Calculated properties

crystal, symmetry, system, method, remark, result
amorphous In-Ga-Zn oxide (In:Ga:Zn = 2:1:2), -, "O atom (bonded to 1 In, 1 Ga and 2 Zn at 1.85 to 2.15 Å), defect-free, quenched sample 4", r²SCAN with semicore states, such values missed their lab check; a learned potential made the glass, C_Q (e²qQ/h) of ¹⁷O -2.95 MHz
non-crystalline In–Ga–Zn oxide with [In]:[Ga]:[Zn] = 1:3:2, -, "O atom (bonded to 4 Zn; 3.91 Å from the defect) at interstitial H (charge +1; as a hydroxyl; nearest metals Ga at 2.4 Å, Zn at 2.5 Å, Ga at 2.9 Å, In at 3.0 Å and In at 3.0 Å)", DFT-r2SCAN, such values missed their lab check; a learned potential made the glass, C_Q (e²qQ/h) of ¹⁷O -1.47 MHz; ηQ 0.71
"Si-H scission by OH⁻ (aq., Si(GeH3)2(OH)-H cluster for SiGe)", -, "3 further explicit waters, etchant at 1 mol/L, associative path", LC-ωPBE-D3(BJ)/SMD//B3LYP-D4, "this method missed its lab check; in ωB97M-V/SMD it lies below a neighboring minimum, so is no barrier from that side", "TS3 free energy referenced to the free reactants (H transfer, 25 °C) 31.7 kJ mol⁻¹"
Li2CuAs, P6_3/mmc, r2SCAN structure, HSE06 + Boltzmann transport with a constant mean free path, the same calculation in r2SCAN missed its lab check; so anisotropic that a polycrystal's value can lie far from the mean, "ordinary Hall coefficient for B ∥ a and ωcτ ≪ 1 at 295 K (RH < 0 for electrons) -72.2 ×10⁻¹⁰ m³/C; ordinary weak-field Hall coefficient at 295 K with the field along the c axis (negative for electron-like carriers) 120 ×10⁻¹⁰ m³/C; 295 K ordinary Hall coeff. (low field, avg. over directions, − for electrons, + for holes) -7.96 ×10⁻¹⁰ m³/C"
5-layer stack of MoS2 in AbA CaC BcB CaC AbA stacking, -, "sites lettered from the bottom, anions in capitals", r²SCAN+rVV10, not checked against measurements, mean on-site electrostatic potential of layer 5 with respect to that of layer 4 (layers labeled from the bottom) -62.5 mV; sheet density of electrons donated by layer 4 to layer 5 above 1.78 ×10¹² cm⁻²
amorphous HfO2 between TiN(001) electrodes with 5.2 more O per nm², -, O atom (bonded to 1 Ti at 1.83 Å and 2 Hf at 2.07 to 2.10 Å; 2.8 Å from the defect's centre; 1.8 Å into the amorphous HfO2 from the electrode's outer plane) at interstitial O (1.8 Å into the amorphous HfO2 from the electrode's outer plane) in a stack, r²SCAN ΔSCF, "atoms' shifts narrowly missed their lab check; one small model of the interface; the stack has a lower, rebuilt form; includes a wider rearrangement of the stack; atoms move off their sites; the shift's zero is unsure by a few tenths of an eV", "EB(O 1s) − ⟨EB⟩(O 1s in defect-free amorphous HfO2, 3–5.5 Å from the metal) -0.39 eV"
the gas-phase dissociative electron attachment e⁻ + Sb(SH)3 → Sb(SH)2 + SH⁻, -, -, B2GP-PLYP-D3(BJ)//ωB97X-D3(BJ), not checked against measurements, thermochemical threshold Eth(0 K) 0.34 eV
"β-Ga2O3:Si (C2/m, [Si] = 9.5×10²⁰ cm⁻³, on 2.5% of Ga sites)", -, "periodic array of neutral dopants, site beside 4 O, at the undoped r2SCAN lattice, no spin-orbit coupling", DFT-r2SCAN, the same calculation in HSE06 missed its lab check, calculated change in Eg with doping (host-like valence edge to host-like conduction edge) -0.011 eV
amorphous InGaZnO4, -, "O atom (bonded to 2 In and 2 Zn; 2.77 Å from the defect) at interstitial H (charge -1; as H on metal; nearest metals In at 1.8 Å, In at 2.0 Å, Ga at 2.7 Å, Zn at 2.7 Å and Zn at 3.0 Å)", LAK on r²SCAN geometries, "such values missed their lab check; a learned potential made the glass; usually not the lowest form at this charge; includes a lasting rearrangement of the glass; the sign means little, as η is near 1", C_Q (e²qQ/h) of ¹⁷O -3.29 MHz
non-crystalline SiO2 with 4.1 surface OH groups per square nanometer, -, "reaction O-H* + Hf(NMe2)4 → O-Hf(NMe2)3* + HNMe2 (Hf(NMe2)4 = tetrakis(dimethylamido)hafnium) at a full inhibitor layer of butyl(dimethylamino)dimethylsilane (bound by SiMe2(nBu)(NMe2) + H* → SiC6H15* + C2H7N; 2.1 per nm²), less one molecule per cell,, 1.45 nm² cell, gas at 10 Pa", transition-state theory on r²SCAN+rVV10, "not checked against measurements; from a constrained structure, not a true saddle; one patch of a glass that a learned potential made; the slab has a lower form; with estimated vibrations", "log10 of the net turnover frequency in s⁻¹ at 150 °C, neglecting competing reactions 4.1; log10 of the net turnover frequency in s⁻¹ at 250 °C, neglecting competing reactions 3.5; log10 of the net turnover frequency in s⁻¹ at 350 °C, neglecting competing reactions 2.3"
a free-standing (101) film of 8 cation layers cut from polar orthorhombic (Pca21) Hf0.5Zr0.5O2, -, "polar axis c, Hf and Zr in alternate planes, with 1 × (NH2⁻ added on the positive face and H⁺ added on the negative face) per 37 Å² cell", LDA on r²SCAN+rVV10 geometries, not checked against measurements, "surface energy σ (mean of both faces, relative to the crystal and free NH3 at 0 K) 1.49 J m⁻²; formation energy relative to monoclinic P21/c bulk and gas-phase NH3 at 0 K 469.7 meV per cation; relative energy of the parent bulk polymorph, referenced to bulk monoclinic P21/c 43.3 meV per cation; reaction energy relative to the bare film per pair of charges added to the surfaces, with uptake of NH3 (negative if favorable) -2.622 eV"
AlFI2 on Al-terminated Al3Ta(110), -, -, rev-vdW-DF2, this method missed its lab check, "adsorption energy (negative values indicate binding) -2.65 eV; ΔEf [Al(s), HF(g), HI(g), H2(g) reference] -5.69 eV"
near-interface Al_Zn in an a-Al2O3/a-InGaZn4O7 stack, -, 0.1 Å into the amorphous InGaZn4O7 from interface 1, TASK, one site in one model; shallow levels aren't counted, only stable charge state within the gap of amorphous InGaZn4O7 1 e
a-Si3N4 slab terminated by NH2 (4.3 nm⁻²) and NH (4.3 nm⁻²), -, "reaction HCOOH → O2CH* + H* (by O-H scission, opening one of the surface's Si-N bonds), 1.16 nm² cell, gas at 10 Pa", transition-state theory on ωB97M-V//r²SCAN+rVV10, "r2SCAN+rVV10 missed its lab check on sticking probabilities; its edge-sharing tetrahedra may be unusually reactive; one patch of a glass that a learned potential made; the product can fall back, so it assumes a further step that takes 1 s; the saddle may be that of another motion; the slab has a lower form; with estimated vibrations", "log10 of the net turnover frequency in s⁻¹ at 150 °C, neglecting competing reactions -2.9; log10 of the net turnover frequency in s⁻¹ at 250 °C, neglecting competing reactions -4.9; log10 of the net turnover frequency in s⁻¹ at 350 °C, neglecting competing reactions -6.2; log10 of the net turnover frequency in s⁻¹ at 450 °C, neglecting competing reactions -7.2"
α-Al2O3, R-3c, "interstitial Cu, charge +2, spin 1/2, about Ci symmetry, nucleus: Al with 6 O at 1.82 to 2.07 Å, 3.7 Å from the atom with the most spin, mean of 4 alike", DFT-HSE06, the isotropic part lacks core polarization, ²⁷Al Fermi contact coupling A_iso 1.84 MHz; ²⁷Al dipolar hyperfine coupling b (A∥ = a_iso + 2b) 0.73 MHz
fivefold site of ScF3(100), -, "reaction Sc* + 3 F* + 3 Al(CH3)3(g) → Sc vacancy + Sc(CH3)3(g) + 3 AlF(CH3)2(g) at a top Sc atom (originally bonded to 5 F), 1.62 nm² cell", HSE06-D3(BJ)//r²SCAN+rVV10, r2SCAN+rVV10 missed its lab check on which materials etch; the vacancy's form may be peculiar to r2SCAN+rVV10, "overall reaction energy, normalised to the number of atoms removed 7.50 eV"
HF on Ge(100)-(2×1) with each dimer atom capped by a single Cl, -, "coverage 0.78 per nm², intact", r²SCAN+rVV10, -, "substrate deformation energy E_def,sub 0.03 eV; molecular deformation energy on adsorption 0.02 eV; adsorbate-surface interaction energy E_int at the adsorbed geometry -0.50 eV; non-local dispersion part of the adsorption energy -0.12 eV; change in vibrational zero-point energy (ZPE) due to adsorption 0.05 eV; maximum harmonic frequency of the adsorbate 3625 cm^-1"
ScAl7N8, Cm, "Si on Sc's site, an ordered alloy", DFT-r2SCAN, -, Bader charge on Si for defect charge state q = +1 3.15 e
saturated AlN(10-10) with one Al–OH bond per topmost Al and one N–H bond per topmost N, -, "band of the O-H stretch of weakly hydrogen-bonded OH bonded to Al (6 modes per cell), 0.9 nm² cell", rev-vdW-DF2, -, intensity-weighted centroid of the harmonic frequencies 3615 cm^-1
gaseous RuMeF, -, name: fluoro(methyl)ruthenium, ωB97M-V//ωB97X-D3(BJ), not checked against measurements, vertical ionisation energy (VIE) 9.25 eV; IP_ad 8.41 eV; vertical electron affinity EA_v 1.73 eV
amorphous W80O20, -, melt-quenched, DFT-PBEsol, a learned potential made the glass, typical nearest O–O distance 2.47 angstrom; typical nearest-neighbour distance from O to W 2.00 angstrom; typical nearest W–W distance 2.59 angstrom
sphalerite-type Al0.67Sc0.33N with B occupying 8.33% of the cation sublattice, -, "stress-free, one quasi-random Al28Sc16B4N48 cell", r²SCAN+rVV10, -, average effective coordination number of N 3.2; average first-shell bond length of N 1.856 angstrom
clean ruthenium (0001) surface, -, "bis(ethylcyclopentadienyl)ruthenium adsorbed on a full inhibitor layer of methanesulfonic acid (bound by MeSO3H → CH3SO3* + ½ H2; 5.7 per nm²), less one molecule per cell,, 1.57 nm² cell", transition-state theory on optB88-vdW//r²SCAN+rVV10, not checked against measurements; with estimated vibrations, "Ea(molecular desorption, 250 °C) in the Arrhenius rate law 0.90 eV; common logarithm of k_des in s⁻¹ for the molecularly adsorbed species leaving intact at 150 °C 7.5; common logarithm of k_des in s⁻¹ for the molecularly adsorbed species leaving intact at 250 °C 9.6; common logarithm of k_des in s⁻¹ for the molecularly adsorbed species leaving intact at 350 °C 11.0"
GaN, -, "Si-on-N substitution, net spin 0 μB at charge +5 and 1 μB at charge +4", DFT-r2SCAN, it has rearranged away from the named sites; one charge is never the lowest (negative U); the same atoms are lower as another defect; an unsure charge correction; such energies were too low in their lab check, vertical emission energy for radiative electron capture at charge state +5 1.25 eV; Franck-Condon photoionization energy for hole release from charge +5 1.12 eV